r²SCAN+rVV10 run on CrCp2 adsorbed on hydroxylated α-Al2O3(0001), with 15.3 bridging OH per nm², coverage 0.73 per nm², intact (remark: not checked against measurements) finished: adsorption energy (negative if bound) = -0.79 eV
r²SCAN+rVV10 run on (0001)-oriented wurtzite GaN between short-circuited titanium-terminated TiN(111) electrodes, 8 cation planes thick, rock-salt TiN strained to fit the film, abrupt single-domain model, at the interface that the polarization points toward (remark: not checked against measurements; the electrode is strained by up to 6.6%; the film reconstructed here) finished: distance from the film's outermost cations to the electrode's first plane = 2.40 Å, buckling of the electrode's first plane = 0.00 Å, Bader charge of the nearer half of the electrode = 8.73 e/nm², mean Bader charge of the film's outermost N = -1.74 e, greatest height of the film's N beyond its outermost cations = 1.00 Å
LDA run on polar orthorhombic (Pca21) ZrO2 with Ge on 6.25% of the cation sites, (001) film at -1% biaxial strain, one quasi-random Zr30Ge2O64 cell (remark: not checked against measurements) finished: mean static permittivity (at fixed strain) = 24.9, static permittivity normal to the film (at fixed strain) = 28.7, mean optical permittivity = 5.45, static permittivity along the long axis a (at fixed strain) = 19.9, static permittivity along b (at fixed strain) = 26.0, static permittivity along the polar axis c (at fixed strain) = 28.7
LAK on r²SCAN geometries run on amorphous Ga-Zn-O with Ga:Zn = 5:1, O atom (bonded to 3 Ga at 1.84 to 1.92 Å), defect-free, melt-quenched sample 2 (remark: such values missed their lab check; a learned potential made the glass) finished: quadrupole coupling C_Q of ¹⁷O = 4.88 MHz
PBE0-D3(BJ) run on gas-phase reaction Lu(NEtMe)3 → LuH(NEtMe)2 + MeN=CHMe finished: magnitude of the transition state's imaginary frequency = 306 cm-1, C-H distance in the transition state (breaking bond) = 2.048 Å, Lu-N distance in the transition state (breaking bond) = 2.304 Å, Lu-H distance in the transition state (forming bond) = 2.038 Å
CCSD(T)//ωB97X-D3(BJ) run on gas-phase dissociative ionization e⁻ + MeOCH2CH2OMe → CH2OMe⁺ + CH2OMe + 2 e⁻, parent molecule: 1,2-dimethoxyethane finished: thermochemical threshold energy at 0 K = 10.46 eV
PBE0-D3(BJ) run on gaseous [Zn(NH2)2]2 finished: shortest Zn-N distance (centre to ligand) = 1.825 Å, longest Zn-N distance (centre to ligand) = 2.008 Å, intrinsic atomic orbital charge on the central Zn = 1.39 e, Bader charge on the central Zn = 1.12 e, distance between the two central atoms = 2.865 Å
ωB97M-V//ωB97X-D3(BJ) run on reaction Mo(CO)₄(PF₃)(g) + e⁻ → Mo(CO)₄(g) + PF₃⁻(g) (remark: not checked against measurements) finished: thermochemical threshold energy at 0 K = 1.85 eV